Calculated properties

We ran MACE-MPA-0 (machine-learned potential) on Zn2In2O5 (P63/mmc) and found that its lowest optical phonon at the zone centre (negative if imaginary) is 34.62 cm⁻¹.

We ran LAK on Au3PS4 (Pmn21) (constrained to the Ag3PS4 lattice) and found that its calculated band gap is 1.19 eV.

When Mn2FePtNi4 (Pmm2) (+3% biaxial strain parallel to (010)) is calculated with GGA-PBEsol, the volume is 11.7 Å³/atom.

When ordered Mg0.8Zn0.2O (I4/m) (+1% biaxial strain parallel to (001)) is calculated with GGA-PBEsol, the lattice constant a is 6.745 Å, the lattice constant c is 4.191 Å, the density is 4.225 g/cm³, the mean distance to the nearest neighbour is 2.096 Å, the shortest distance from Zn to its first shell of neighbours is 2.095 Å and the longest distance from Zn to its first shell of neighbours is 2.166 Å.

When Zr2VRu3Si3 (Amm2) (+1.8% shear strain between [100] and [010]) is calculated with GGA-PBE, the net moment is 0.15 μB/atom.

When a 2D form of NbWReS6 is calculated with GLLB-SC, the mean electron mass is 1.05 m_e.

When NbN (I41md) is calculated with GGA-PBEsol, the calculated smallest direct gap is 0.640 eV.

We ran GGA-PBE on WPtPd2Si4 (Pm) (constrained to the CoPtPd2Si4 lattice) and found that its mean distance to the nearest neighbour is 2.442 Å and its mean distance from the W site to its 6 nearest neighbours is 2.480 Å.